| Formula | Space group | System | Theory | Remark | Result |
|---|---|---|---|---|---|
| ZrMoSe₃Te | P3m1, No. 156 | at p = 2 GPa | rVV10 | - | lowest optical phonon at the zone centre (negative if imaginary) 23.21 cm⁻¹ |
| Ba₂Ag | I4/mcm, No. 140 | - | PBEsol | without LO-TO splitting | highest zone-center phonon 82 cm⁻¹ |
| YZrCu₂ | Fm3̄m, No. 225 | - | rev-vdW-DF2 | doubtful | magnetic moment 0.0 μB per atom |
| YCo3B2 | P6/mmm | - | HSEsol | without LO-TO splitting | highest zone-center phonon 614 cm⁻¹ |
| BaGa₅ | P6/mmm, No. 191 | - | LDA | - | density of states within about 0.2 eV of the Fermi level 0.464 states/eV per atom |
| Na₂Al₂STeSe₂ | C2, No. 5 | - | vdW-DF-cx | - | electron effective mass 0.23 electron masses |
| WMoRhAg | Pmmm, No. 47 | - | MACE-MPA-0 (machine-learned potential) | - | bulk modulus 246 GPa |
| In₂Ga₅P₆Sb | R3m, No. 160 | - | vdW-DF2 | doubtful: it includes the strain energy of another functional's geometry | formation energy -0.2 eV per atom |
| Li₂AlO₂F | P3̄m1, No. 164 | - | r2SCAN | - | formation energy -3.1 eV per atom |
| CdMg₃S₃Se | Pmm2, No. 25 | - | HLE17 | - | calculated smallest direct gap 3.394 eV |
| Cd₄SSe₃ | Pmn2₁, No. 31 | at p = 6 GPa | Hartree-Fock | - | volume 27 Å³ per atom |
| TiTa₂Mo₃ | Cmm2, No. 35 | - | SevenNet-l3i5 (machine-learned potential) | - | shear modulus (Hill average) 29.09 GPa; Young's modulus (Hill average) 83.18 GPa; Poisson's ratio (Hill average) 0.430; longitudinal speed of sound in a polycrystal 4.513 km/s; transverse speed of sound in a polycrystal 1.586 km/s; elastic Debye temperature 210.0 K |
| SrCa3Ag | Pm-3m | - | BEEF-vdW | doubtful | density of states within about 0.2 eV of the Fermi level 1.209 states/eV per atom |
| TiNbSe₄ | P2/m, No. 10 | +2% equibiaxial strain in (001), other strain components zero | HSE06+D3(BJ) | - | density of states within about 0.2 eV of the Fermi level 0.354 states/eV per atom; energy relative to the unstrained cell 8.045 meV/atom; mean in-plane stress, positive in tension 3.172 GPa |
| Hf2V4CN5 | P3m1 | on the lattice of Hf2Ti4CN5 | MS1 | - | density of states within about 0.4 eV of the Fermi level 0.641 states/eV per atom |
| PbGe₂Si₂ | R3m, No. 160 | - | PET-OMAD-S (machine-learned potential) | - | bulk modulus 59 GPa |